According to r²SCAN, ZnMo₂O₇ in P2₁ has an electron effective mass m* of 4.80 m0.
At the r²SCAN level, calcium nitride (Ca₃N₂) in Pbcn shows an electron effective mass m* of 0.31 m0.